Computed values

| Crystal | Symmetry | Case | Theory | Remark | E_surf [J/m²] |
|---|---|---|---|---|---|
| Ni2AuIn | I-4m2 | (100) surface, 3.8 Å film | MACE-MPA-0 (machine-learned potential) | - | 1.1 |
| Y4Ag2ZnAl(10-10) slab | R-3m | 5.8-Å-thick slab | rev-vdW-DF2 | doubtful: it includes the strain energy of another functional's geometry | 1.3 |
| CsZnI3(001) slab | C2/m | 12.3-Å-thick slab | HSEsol | doubtful: it includes the strain energy of another functional's geometry | 0.0 |
| MgTiTa | P4/nmm | (110) surface, 9.2 Å film | PET-MAD-S 1.6 (machine-learned potential) | - | 1.7 |
| ordered AlAs0.5Sb0.5(010) slab | Pmc21 | 21.7-Å-thick slab | LDA | - | 0.7 |
| IrAu2Zn5 | I4/mmm | (100) surface, 4.0 Å film | PBEsol | doubtful: the cells may differ in a second way, such as a distortion that only some of them made, so their differences needn't come from the stated change | 1.1 |
| Rh2NiGe(110) slab | Fm-3m | 8.3-Å-thick slab | vdW-DF-C09 | doubtful: it includes the strain energy of another functional's geometry | 2.1 |
| ThAsS(100) slab | P4/nmm | 6.0-Å-thick slab | r2SCAN+SOC | doubtful: it includes the strain energy of another functional's geometry | 1.1 |
| Ti3MoCo2Si3(010) slab | Amm2 | 16.1-Å-thick slab | optPBE-vdW | doubtful: it includes the strain energy of another functional's geometry | 2.6 |
| YCoSi(100) slab | P4/nmm | 5.9-Å-thick slab | r2SCAN | - | 1.8 |
| Ba4PtAg2(110) slab | C2/m | 13.5-Å-thick slab | SG4 | doubtful: it includes the strain energy of another functional's geometry | 0.6 |
| AuZn5(10-10) slab | P-62m | 8.2-Å-thick slab | r2SCAN+SOC | doubtful: it includes the strain energy of another functional's geometry | 1.0 |
| In3NP2(100) slab | Imm2 | 7.9-Å-thick slab | r2SCAN | - | 0.7 |
| ThCr2Si2-type BaRu2As2(101) slab | - | 11.8-Å-thick slab | r2SCAN | - | 1.3 |
| MnNi3(100) slab | I4/mmm | 7.0-Å-thick slab | r2SCAN | not the ground state; doubtful: it includes the strain energy of another functional's geometry | 2.2 |
| honeycomb layered Na3SbCo2O6(010) slab | - | 4.5-Å-thick slab | PET-OMat-S (machine-learned potential) | - | 0.8 |